First-principles data

formula; space group; system; method; result
O1 Ta6; C2/m, monoclinic; -2% (001) biaxial strain; PBEsol; "lattice constant a 4.752 Å; lattice constant b 9.399 Å; lattice constant c 4.945 Å; density 16.65 g/cm³; mean distance to the nearest neighbour 2.151 Å; shortest distance from Ta to its first shell of neighbours 2.051 Å"
K1 S3 Se1 Te1 Y3; P-6, hexagonal; -; HSE06@PBE; theoretical smallest direct gap 1.835 eV